Simulation summary

Formula & Space group & System & Theory & Remark & Result \\
\hline
Ag-Al compound AgAl & Fd3̄m & (001) surface, 10.0 Å thick layer & DFT (r2SCAN) & - & specific surface energy 1.10 J/m2 \\
Sc₈Te₇Se₅ & Pm & - & AM05 & doubtful: it includes the strain energy of another functional's geometry & heat of formation -1.35 eV/atom \\
MgY5Sc4 & P4/mmm & (110) surface, 9.7 Å film & hybrid DFT (HSE06) & - & calculated energy gap 0.00 eV \\
Mo₂AlC (molybdenum aluminum carbide) & R3m & (112̄0) surface, 6.0 Å thick layer & MACE-MPA-0 (machine-learned potential) & - & specific surface energy 2.47 J/m2 \\